Calculated properties

Q: What does r²SCAN ΔSCF on r²SCAN+rVV10 geometries give for a Hf atom (bonded to 4 Cl, and to O of the surface) of intact adsorbed HfCl4 on uncovered (111) face of In2O3 in its bixbyite form (θ = 0.56 nm⁻²) (remark: not checked against measurements; partly dissociated, with a bond stretched by over 18%; at best metastable, as a reacted form is lower; less sure for a transition metal in a compound)?
A: The Hf 4f7/2 CLS relative to Hf coordinated to 4 Cl in an isolated HfCl4 molecule is -2.27 eV, the Hf 4f7/2 XPS shift due to initial-state effects, relative to Hf with 4 bonded Cl neighbors in HfCl4 vapor is -1.19 eV and the electronic relaxation part of the hafnium 4f7/2 XPS shift, referenced to Hf attached to 4 Cl in HfCl4 vapour is -1.08 eV.

Task: estimate the PBEsol ΔSCF on r²SCAN+rVV10 geometries result for a surface Hf atom (bonded to 6 O, and to Cl of the adsorbate; 1.2 Å below the adsorbate-free surface's top heavy atom) beside intact adsorbed TaCl5 on clean monoclinic HfO2(001) surface (θ = 0.95 nm⁻²) (remark: its lab check passed, but had no case like this; the surface is metastable, as it has a lower form; at best metastable, as a reacted form is lower; less sure for a transition metal in a compound).
Answer: ΔBE(Hf 4f7/2) vs. the substrate peak 0.28 eV

Task: estimate the HSE06 ΔSCF on r²SCAN+rVV10 geometries result for a Hf atom (in C2H7Cl2HfN2; bonded to 2 N and 2 Cl, and to 2 O of the surface) of the adsorbed product of the step O-HfCl3* + Me2NNH2 → O-HfCl2(NHNMe2)* + HCl (earlier: HfCl4 binds at O-H and loses Cl as HCl) on α-cristobalite SiO2(101) with 4.9 single silanols per nm² (coverage 0.61 per nm²) (remark: not checked against measurements; the product may have lower forms; less sure for a transition metal in a compound).
Answer: Hf 4f7/2 CLS relative to Hf coordinated to 4 Cl in an isolated HfCl4 molecule -1.93 eV

Q: What does PBEsol ΔSCF on r²SCAN+rVV10 geometries give for a Hf atom (in C6H16HfN2; bonded to 2 N, and to 3 O of the surface) of the adsorbed product of the step O-H* + O-Hf(NEtMe)3* → (O)2Hf(NEtMe)2* + HNEtMe (earlier: Hf(NEtMe)4 binds at O-H and loses NEtMe as HNEtMe) on hydroxylated (001) surface of monoclinic ZrO2 with 7.5 bridging OH groups per nm² (θ = 0.93 nm⁻²) (remark: not checked against measurements; the product may have lower forms; less sure for a transition metal in a compound)?
A: The chemical shift of the Hf 4f7/2 binding energy relative to hafnium bonded to 4 nitrogen atoms in gaseous tetrakis(ethylmethylamido)hafnium is 0.49 eV.

Task: estimate the r²SCAN ΔSCF on r²SCAN+rVV10 geometries result for a Hf atom (bonded to 10 C and 2 Cl) of intact adsorbed HfCp2Cl2 on clean (100) surface of TiN (θ = 0.86 nm⁻²) (remark: not checked against measurements; a charge-transfer final state, so the main line may lie higher; less sure for a transition metal in a compound).
Answer: core-level Hf 4f7/2 binding-energy shift (relative to Hf bonded to 2 Cl and 10 C in gaseous HfCp2Cl2, after adding the adsorbate-free surface's work function) -3.77 eV and final-state (screening) part of the Hf 4f7/2 shift (relative to Hf bonded to 2 Cl and 10 C in gaseous HfCp2Cl2, after adding the adsorbate-free surface's work function) -3.23 eV